We ran r²SCAN+rVV10 with the gap of HSE06, with independent particles on α-gallium monotelluride and found that its largest principal refractive index in the long-wavelength limit is 3.02 and its WDD single-effective-oscillator energy E$_o$ is 4.5 eV.
When Sb$_3$Se$_6$Y (P2$_1$/m, #11) is calculated with r²SCAN+rVV10 with the gap of HSE06, with independent particles, the largest principal refractive index in the long-wavelength limit is 3.52 and the WDD single-effective-oscillator energy E$_o$ is 3.3 eV.
When ordered ZnTe$_{0.25}$Se$_{0.75}$ (I-42m, #121) is calculated with r²SCAN+rVV10 with the gap of HSE06, with independent particles, the largest principal refractive index in the long-wavelength limit is 2.55 and the WDD single-effective-oscillator energy E$_o$ is 5.6 eV.
We ran r²SCAN with the gap of HSE06, with independent particles on O$_5$Pb$_3$Ti (Pmmn, #59) and found that its largest principal refractive index in the long-wavelength limit is 2.36 and its WDD single-effective-oscillator energy E$_o$ is 6.4 eV.
We ran r²SCAN with the gap of HSE06, with independent particles on AlCaLaO$_4$ (I4mm, #107) and found that its largest principal refractive index in the long-wavelength limit is 1.95 and its WDD single-effective-oscillator energy E$_o$ is 10.7 eV.
When ordered Sn$_{0.25}$Si$_{0.75}$O$_2$ (P3$_2$21, #154) is calculated with r²SCAN with the gap of HSE06, with independent particles, the largest principal refractive index in the long-wavelength limit is 1.56 and the WDD single-effective-oscillator energy E$_o$ is 12.6 eV.
We ran r²SCAN with the gap of HSE06, with independent particles on anatase titanium(IV) oxide and found that its largest principal refractive index in the long-wavelength limit is 2.31 and its WDD single-effective-oscillator energy E$_o$ is 6.9 eV.
When chalcopyrite lithium gallium ditelluride (I-42d, #122) is calculated with r²SCAN+rVV10 with the gap of HSE06, with independent particles, the largest principal refractive index in the long-wavelength limit is 2.62 and the WDD single-effective-oscillator energy E$_o$ is 4.7 eV.
We ran r²SCAN with the gap of HSE06, with independent particles on B1 magnesium monosulfide and found that its largest principal refractive index in the long-wavelength limit is 2.25 and its WDD single-effective-oscillator energy E$_o$ is 7.6 eV.
When stishovite (SiO2) (P42/mnm) is calculated with r²SCAN with the gap of HSE06, with independent particles, the largest principal refractive index in the long-wavelength limit is 1.79 and the WDD single-effective-oscillator energy E$_o$ is 16.2 eV.
When BaZnO2 (P3121) is calculated with r²SCAN with the gap of HSE06, with independent particles, the largest principal refractive index in the long-wavelength limit is 1.91 and the WDD single-effective-oscillator energy E$_o$ is 8.9 eV.
When orthorhombic Ge$_3$Ru$_2$ is calculated with r²SCAN with the gap of HSE06, with independent particles, the largest principal refractive index in the long-wavelength limit is 4.73 and the WDD single-effective-oscillator energy E$_o$ is 3.0 eV.
When AsInSe$_3$ (Cmc2$_1$, #36) is calculated with r²SCAN with the gap of HSE06, with independent particles, the largest principal refractive index in the long-wavelength limit is 3.84 and the WDD single-effective-oscillator energy E$_o$ is 3.3 eV.
When Ba$_3$O$_7$Sn$_2$ (I4/mmm, #139) (gap: own) is calculated with r²SCAN, with independent particles, the largest principal refractive index in the long-wavelength limit is 2.06 and the WDD single-effective-oscillator energy E$_o$ is 7.7 eV.
When O$_6$SnSrTe (P312, #149) is calculated with r²SCAN with the gap of HSE06, with independent particles, the largest principal refractive index in the long-wavelength limit is 1.80 and the WDD single-effective-oscillator energy E$_o$ is 10.7 eV.
We ran r²SCAN with the gap of HSE06, with independent particles on pyrochlore yttrium dititanate and found that its largest principal refractive index in the long-wavelength limit is 2.18 and its WDD single-effective-oscillator energy E$_o$ is 8.1 eV.